## Tl5CoF8 (R-3m)
DFT (r2SCAN) results
net magnetization: 0.0 Bohr magnetons per atom